Calculated properties

orthorhombic ZrNbMo (Imma), point defect W_Mo, W doping level: 25% / TM / density of states N(E) averaged over approximately EF ± 0.4 eV 1.092 states/eV per atom
monoclinic Mo2VSe6 (Cm) / rev-vdW-DF2 / density of states N(E) averaged over approximately EF ± 0.4 eV 0.428 states/eV per atom
tetragonal LaCu2Bi2S2O4 (I4/mmm), neutral point defect Cu_S, 33-atom supercell / r2SCAN+D3(BJ) / density of states N(E) averaged over approximately EF ± 0.4 eV 0.315 states/eV per atom
monoclinic Hf2Zr2VSe10 (C2/m) / r2SCAN / density of states N(E) averaged over approximately EF ± 0.4 eV 0.264 states/eV per atom / spin polarization around the Fermi energy 52.36 % / maximum spin magnetic moment on a single atom 1.475 μB
cubic AgCu4Bi (F-43m), point defect Ni_Cu, 1/16 substitution / r2SCAN+rVV10 / density of states N(E) averaged over approximately EF ± 0.4 eV 0.320 states/eV per atom
monoclinic Mg3Y4Co2 (P2/m) / PBEsol / density of states N(E) averaged over approximately EF ± 0.4 eV 0.924 states/eV per atom
monoclinic WMo2Ge3Si3 (Cm) / rev-vdW-DF2 / density of states N(E) averaged over approximately EF ± 0.4 eV 0.182 states/eV per atom
α-molybdenum diboride, point defect Al_B, 1/16 substitution / HSE06 / density of states N(E) averaged over approximately EF ± 0.4 eV 0.372 states/eV per atom
Nb3S4 (P63/m) / HSE12 / density of states N(E) averaged over approximately EF ± 0.4 eV 0.269 states/eV per atom
trigonal Zr5Si3 (P-31m), point defect Ge_Si, 1/18 substitution / r2SCAN+SOC / density of states N(E) averaged over approximately EF ± 0.4 eV 0.479 states/eV per atom
tetragonal BaSr3Au8Al4Sn4 (I4mm) / PBEsol (remark: doubtful) / density of states N(E) averaged over approximately EF ± 0.4 eV 0.424 states/eV per atom
monoclinic Pd5In6 (C2/m), neutral point defect V_In (12-fold site), 33-atom supercell / HSE06 / density of states N(E) averaged over approximately EF ± 0.4 eV 0.307 states/eV per atom